First-principles data

| compound | space group | method | volume [A^3/atom] |
|---|---|---|---|
| Pb2Si | No. 156 | MS0 | 33.3 |